Simulation summary

ZnO:Tl (P63mc, [Tl] = 1.2×10²¹ cm⁻³, 2.78% of Zn sites), periodically doped with neutral impurities, r2SCAN cell parameters from before doping, excluding SOC
functional: HSE06 on r2SCAN geometries
remark: not checked against measurements; its carriers are neither clearly free nor bound
theoretical mean energy of the majority-spin Tl s level in the gap relative to the VBM: 2.22 eV
theoretical majority-spin Tl s in-gap band minimum relative to the VBM: 2.22 eV
theoretical top of the spin-majority Tl s states within the gap relative to the valence band maximum: 2.22 eV
majority-spin in-gap Tl s level occupation: 100 %
Tl weight of the majority-spin Tl s gap level: 35 %